crystal; system; theory; remark; bond dissociation energy at 0 K [eV]
gas-phase dissociation BMe2(StBu) → BMe(StBu) + CH3; -; ωB97M-V//ωB97X-D3(BJ); not checked against measurements; 4.26
gas-phase dissociation Co(CO)2(NO)(NCMe) → Co(CO)2(NCMe) + NO; NCMe: acetonitrile; ωB97M-V//ωB97X-D3(BJ); "not checked against measurements; spin-contaminated"; 1.68
the gas-phase dissociation C2F5Cl → C2F5 + Cl; parent molecule: chloropentafluoroethane; r2SCAN-D4//ωB97X-D3(BJ); not checked against measurements; 3.49
gas-phase dissociation SnMe3F → SnMe2F + CH3; -; ωB97M-V//ωB97X-D3(BJ); not checked against measurements; 2.97
gas-phase dissociation GaH2Me → GaH2 + CH3; -; r2SCAN-D4//ωB97X-D3(BJ); not checked against measurements; 2.98
gas-phase fragmentation of C2H6 into two identical CH3 units; parent molecule: ethane; r2SCAN-D4//ωB97X-D3(BJ); not checked against measurements; 3.45
gas-phase dissociation Al(nBu)Cl2 → AlCl2 + nBu; -; PBE0-D3(BJ)//ωB97X-D3(BJ); not checked against measurements; 3.29
gas-phase dissociation GeMeI → GeI + CH3; -; B2GP-PLYP-D3(BJ)//ωB97X-D3(BJ); not checked against measurements; 2.58
gas-phase dissociation AlH(nBu) → Al(nBu) + H; -; ωB97M-V//ωB97X-D3(BJ); not checked against measurements; 1.91
SiFCl2Br → SiCl2Br + F (gas phase); -; CCSD(T)//ωB97X-D3(BJ); not checked against measurements; 6.60
gas-phase dissociation Sn(NEtMe)4 → Sn(NEtMe)3 + NEtMe; -; PBE0-D3(BJ)//ωB97X-D3(BJ); not checked against measurements; 2.20
reaction GeF3(NH2)(g) → GeF3(g) + NH2(g); -; ωB97M-V//ωB97X-D3(BJ); not checked against measurements; 3.82
gas-phase dissociation Rh(EtCp)(C2H4) → Rh(C2H4) + EtCp; -; PBE0-D3(BJ)//ωB97X-D3(BJ); not checked against measurements; 3.16
WCl → W + Cl (gas phase); -; r2SCAN-D4//ωB97X-D3(BJ); "not checked against measurements; a ground state's spin is unsure"; 4.24
COBr2 → COBr + Br (gas phase); -; PBE0-D3(BJ)//ωB97X-D3(BJ); not checked against measurements; 2.50
the gas-phase dissociation HfCl3(OMe) → HfCl3 + OCH3; -; CCSD(T)//ωB97X-D3(BJ); not checked against measurements; 5.45
RhF2Cl → RhFCl + F (gas phase); -; B2GP-PLYP-D3(BJ)//ωB97X-D3(BJ); not checked against measurements; 2.88
IrHCl → IrH + Cl (gas phase); -; PBE0-D3(BJ)//ωB97X-D3(BJ); not checked against measurements; 3.38
gas-phase dissociation ZrCl4(NMe3) → ZrCl3(NMe3) + Cl; -; PBE0-D3(BJ)//ωB97X-D3(BJ); not checked against measurements; 4.63
the gas-phase dissociation Hdmpd → (CH3)2CCHCCH2 + CH3; parent molecule: 2,4-dimethyl-1,3-pentadiene; PBE0-D3(BJ)//ωB97X-D3(BJ); not checked against measurements; 3.51
CH2FCF3 → CH2FCF2 + F (gas phase); parent molecule: 1,1,1,2-tetrafluoroethane; PBE0-D3(BJ)//ωB97X-D3(BJ); not checked against measurements; 5.20
gas-phase dissociation SnH3(OiPr) → SnH2(OiPr) + H; -; ωB97M-V//ωB97X-D3(BJ); not checked against measurements; 3.12
the gas-phase dissociation CH3 → CH2 + H; -; CCSD(T)//ωB97X-D3(BJ); not checked against measurements; 4.70
the gas-phase dissociation AlCl2Br → AlClBr + Cl; -; B2GP-PLYP-D3(BJ)//ωB97X-D3(BJ); not checked against measurements; 4.85